Simulation summary

r2SCAN+rVV10 run on Cl-covered Si(001)-2×1, with one P atom just under the site, reaction GeH4(g) + Cl* → H* + GeH3Cl(g) (exchange with a surface group; the two bonds swap partners) at a surface Si atom, 2.36 nm² cell (remark: not checked against measurements; a lower path may exist; includes a rearrangement after desorption) finished: maximum uphill energy along the full pathway through desorption, from any state to any later one = 1.55 eV